r2SCAN meta-GGA predicts that the (10-17) surface of Ti3Mo4 (space group R-3m) has a surface energy of 2.50 J/m^2.

DFT-LDA gives a (100)-oriented Al1 Re5 V3 W1 surface (space group I4/mmm, No. 139) a surface energy of 3.46 J/m^2.

DFT (PBEsol) gives the (131) surface of Mo2N3 (space group Cmcm) a surface energy of 1.58 J/m^2.

DFT (PBEsol) predicts that a (012)-oriented Ni1 Os2 Rh1 Ta2 surface (space group Pmma, No. 51) (NM calculation) has a surface energy of 2.98 J/m^2.

r2SCAN meta-GGA predicts that the (102) surface of NiRh3Pt2 (space group P4/mmm) has a surface energy of 2.17 J/m^2.

r²SCAN+rVV10 predicts that the (103) surface of defect chalcopyrite CdIn2Te4 (space group I-4) has a surface energy of 0.51 J/m^2.

r²SCAN+rVV10 predicts that a (10-14)-oriented Ba1 C1 N2 surface (space group R-3m, No. 166) has a surface energy of 0.20 J/m^2.

r²SCAN+U predicts that the (11-1) surface of Ca5V2O10 (space group P21/c) has a surface energy of 0.73 J/m^2.

r2SCAN meta-GGA predicts that a (001)-oriented Ge1 Na2 O24 P6 Sb2 Sr1 surface (space group C2/m, No. 12) has a surface energy of 1.38 J/m^2.

r²SCAN+U+rVV10 predicts that a (-111)-oriented Cu1 O4 Sr2 surface (space group P-1, No. 2) has a surface energy of 0.85 J/m^2.

r²SCAN+rVV10 gives the (11-22) surface of RaTiO3 (space group P63/mmc) a surface energy of 1.40 J/m^2.

r²SCAN+rVV10 predicts that a (114)-oriented Ba1 F1 Hg1 K1 S1 Se1 surface (space group Pmmn, No. 59) has a surface energy of 0.34 J/m^2.

r2SCAN meta-GGA gives a (116)-oriented Li1 Ru4 Ta3 surface (space group I4/mmm, No. 139) a surface energy of 2.85 J/m^2.

r²SCAN+rVV10 predicts that a (010)-oriented ordered Mg$_{0.75}$Cd$_{0.25}$S surface (space group Pmn2$_1$, No. 31) has a surface energy of 0.65 J/m^2.

r²SCAN+rVV10 gives a (11-1)-oriented Ag2 Ca1 O4 Sn1 surface (space group C2/c, No. 15) a surface energy of 0.94 J/m^2.

r2SCAN meta-GGA predicts that a (001)-oriented Li2 N9 Sc3 Zr5 surface (space group P2/m, No. 10) has a surface energy of 0.54 J/m^2.

r2SCAN meta-GGA gives a (010)-oriented C5 Cr1 Ta5 W1 surface (space group Cmmm, No. 65) a surface energy of 1.72 J/m^2.

r²SCAN+rVV10 gives a (011)-oriented Cu3 La1 S2 Se1 surface (space group Pnma, No. 62) a surface energy of 0.67 J/m^2.

r2SCAN meta-GGA predicts that the (111) surface of LaPt4Au (space group F-43m) has a surface energy of 1.31 J/m^2.

r²SCAN+U predicts that the (001) surface of K2FeAlO4 (space group C2221) has a surface energy of 1.19 J/m^2.

r2SCAN meta-GGA gives a (110)-oriented B7 Be1 La2 surface (space group Pmc2$_1$, No. 26) a surface energy of 2.03 J/m^2.

r2SCAN meta-GGA gives a (100)-oriented Al2 Ga1 N3 surface (space group I-4m2, No. 119) a surface energy of 2.35 J/m^2.

r2SCAN meta-GGA predicts that a (2-1-11)-oriented ordered TaGe$_{1.5}$Si$_{0.5}$ surface (space group P3$_1$12, No. 151) has a surface energy of 1.71 J/m^2.

r2SCAN meta-GGA predicts that a (201)-oriented Ge2 Hf2 Ti1 surface (space group P4/mbm, No. 127) has a surface energy of 1.86 J/m^2.

r²SCAN+rVV10 gives a (120)-oriented O6 P4 surface (space group P2$_1$/m, No. 11) a surface energy of 0.10 J/m^2.

r2SCAN meta-GGA predicts that the (001) surface of Ba4Sn3O10 (space group I4/mmm) has a surface energy of 0.53 J/m^2.

r²SCAN+rVV10 gives a (112)-oriented Ba5 O1 Sn3 surface (space group I4/mcm, No. 140) a surface energy of 0.51 J/m^2.

r2SCAN meta-GGA gives a (010)-oriented Ag2 Gd1 Ir2 Li1 O24 S6 surface (space group Cc, No. 9) a surface energy of 0.71 J/m^2.

r2SCAN meta-GGA predicts that a (1-10)-oriented Li12 Mo6 O23 Se1 surface (space group P1, No. 1) has a surface energy of 0.39 J/m^2.

r2SCAN meta-GGA predicts that a (001)-oriented Ba1 H12 Ir2 La2 Te1 surface (space group C2/m, No. 12) has a surface energy of 0.35 J/m^2.

r2SCAN meta-GGA predicts that the (100) surface of CaY2O4 (space group Pnma) has a surface energy of 1.11 J/m^2.

DFT (PBEsol) predicts that a (210)-oriented Ca3 Ga1 O1 surface (space group Pm-3m, No. 221) has a surface energy of 0.93 J/m^2.